Simulation summary

- V4GaC2As (P-6m2): LAK electronic DOS in a window of about ±0.2 eV centered on the Fermi energy 0.523 states/eV per atom
- trigonal SnGe₅ (P3m1), at 1.5 GPa: HSE electronic DOS in a window of about ±0.2 eV centered on the Fermi energy 0.015 states/eV per atom
- orthorhombic Cu₂In (Cmcm): HSE electronic DOS in a window of about ±0.2 eV centered on the Fermi energy 0.224 states/eV per atom
- orthorhombic TiNbRu₃Ga (Amm2), -3% uniaxial strain along [001]: rev-vdW-DF2 electronic DOS in a window of about ±0.2 eV centered on the Fermi energy 0.227 states/eV per atom
- tetragonal CuSc₂ZrO (P4/mmm): GGA-PBEsol electronic DOS in a window of about ±0.2 eV centered on the Fermi energy 0.592 states/eV per atom, isotropic shear modulus μ (Hill approximation) 76.81 GPa, VRH Young's modulus 191.9 GPa, elastic stiffness constant C11 240.1 GPa, elastic stiffness constant C12 65.24 GPa, elastic stiffness constant C13 63.01 GPa
- FeCo3Ga4 (P4/mmm): HSE (remark: doubtful: the cell isn't fully relaxed) electronic DOS in a window of about ±0.2 eV centered on the Fermi energy 0.310 states/eV per atom, near-E_F spin polarization -28.82 %, largest local spin magnetic moment μ_spin 3.115 μB
- Mg2LaS3 (P-3m1): r²SCAN+SOC electronic DOS in a window of about ±0.2 eV centered on the Fermi energy 0.292 states/eV per atom
- tetragonal ZrVBi (I4/mmm): GGA-PBEsol electronic DOS in a window of about ±0.2 eV centered on the Fermi energy 0.770 states/eV per atom, near-E_F spin polarization -11.52 %, isotropic shear modulus μ (Hill approximation) 29.98 GPa, VRH Young's modulus 80.46 GPa, elastic stiffness constant C11 119.3 GPa, elastic stiffness constant C12 45.00 GPa
- cubic BaMgZnAl (F4̄3m), at 1.5 GPa: HSE electronic DOS in a window of about ±0.2 eV centered on the Fermi energy 0.424 states/eV per atom, Fermi-surface average of v_F 7.661 10⁵ m/s
- NiAs-type IrSn (P63/mmc): HSE electronic DOS in a window of about ±0.2 eV centered on the Fermi energy 0.289 states/eV per atom, Fermi-surface average of v_F 10.57 10⁵ m/s
- rhombohedral TaSi₃C₄ (R3m): HSE electronic DOS in a window of about ±0.2 eV centered on the Fermi energy 0.259 states/eV per atom
- rhombohedral LaPd₂Ga (R3̄m): r²SCAN electronic DOS in a window of about ±0.2 eV centered on the Fermi energy 0.549 states/eV per atom, Fermi-surface average of v_F 5.542 10⁵ m/s
- tetragonal Ag₂NiSn (P4/mmm), on the lattice of Cu2NiSn: WC electronic DOS in a window of about ±0.2 eV centered on the Fermi energy 0.381 states/eV per atom, Fermi-surface average of v_F 8.028 10⁵ m/s, largest local spin magnetic moment μ_spin 0.000 μB
- tetragonal Sc₂MoGa₅ (I4mm): AM05 electronic DOS in a window of about ±0.2 eV centered on the Fermi energy 0.431 states/eV per atom
- hexagonal LuIr (P6₃/mmc), -2.4% uniaxial strain along [0001]: N12 electronic DOS in a window of about ±0.2 eV centered on the Fermi energy 1.008 states/eV per atom, Fermi-surface average of v_F 3.842 10⁵ m/s, uniaxial stress σ (positive in tension) -2.436 GPa
- rhombohedral ordered In₀.₄Ga₀.₆Sb (R3m): r²SCAN electronic DOS in a window of about ±0.2 eV centered on the Fermi energy 0.024 states/eV per atom
- tetragonal SrMgZnSi₂ (I4̄m2): LDA electronic DOS in a window of about ±0.2 eV centered on the Fermi energy 0.270 states/eV per atom
- tetragonal NbSiP (P4/nmm): vdW-DF-C09 electronic DOS in a window of about ±0.2 eV centered on the Fermi energy 0.224 states/eV per atom
- hexagonal Co₃N (P6₃22), +1.5% uniaxial strain along [0001]: GGA-PBEsol electronic DOS in a window of about ±0.2 eV centered on the Fermi energy 1.207 states/eV per atom, near-E_F spin polarization -43.89 %, largest local spin magnetic moment μ_spin 0.841 μB, strain energy 1.430 meV per atom, uniaxial stress σ (positive in tension) 3.261 GPa
- monoclinic TiNb₂N₃ (Cm): HSE electronic DOS in a window of about ±0.2 eV centered on the Fermi energy 0.447 states/eV per atom
- hexagonal Sc₂Ge (P6₃/mmc): HSE electronic DOS in a window of about ±0.2 eV centered on the Fermi energy 0.980 states/eV per atom
- hexagonal Hf₄GaC₂Se (P6̄m2): HSE electronic DOS in a window of about ±0.2 eV centered on the Fermi energy 0.156 states/eV per atom
- cubic MgTiCu₂ (Fm3̄m): HSE electronic DOS in a window of about ±0.2 eV centered on the Fermi energy 0.388 states/eV per atom, Fermi-surface average of v_F 5.564 10⁵ m/s
- rhombohedral LaPtNiGa (R3m): HSE electronic DOS in a window of about ±0.2 eV centered on the Fermi energy 0.486 states/eV per atom, Fermi-surface average of v_F 5.539 10⁵ m/s
- CaCu4As2 (R-3m), +6.75% shear strain between [0001] and [1-100]: r²SCAN+SOC electronic DOS in a window of about ±0.2 eV centered on the Fermi energy 0.177 states/eV per atom, strain energy 5.007 meV per atom, shear stress τ 1.554 GPa
- tetragonal HfCr₅Ga₂ (P4̄m2): HSE12s electronic DOS in a window of about ±0.2 eV centered on the Fermi energy 0.446 states/eV per atom
- alpha-Sr₂CrO₄: r²SCAN electronic DOS in a window of about ±0.2 eV centered on the Fermi energy 0.395 states/eV per atom, near-E_F spin polarization 100 %, largest local spin magnetic moment μ_spin 1.771 μB
- Sr2Si3Al (P-6m2): r²SCAN+SOC (remark: doubtful) electronic DOS in a window of about ±0.2 eV centered on the Fermi energy 0.422 states/eV per atom
- tetragonal NiMgZn₅ (P4/mmm): HSE electronic DOS in a window of about ±0.2 eV centered on the Fermi energy 0.263 states/eV per atom
- trigonal CaIr₂O₆ (P3̄1m): LDA electronic DOS in a window of about ±0.2 eV centered on the Fermi energy 0.868 states/eV per atom, near-E_F spin polarization 40.51 %, largest local spin magnetic moment μ_spin 0.526 μB
- tetragonal VRuSi (I4mm), on the lattice of MoRuSi: optB88-vdW electronic DOS in a window of about ±0.2 eV centered on the Fermi energy 0.839 states/eV per atom, Fermi-surface average of v_F 2.711 10⁵ m/s
- monoclinic ordered Sn₀.₈₇₅Ge₀.₁₂₅ (Cm), at 6 GPa: vdW-DF-cx electronic DOS in a window of about ±0.2 eV centered on the Fermi energy 0.077 states/eV per atom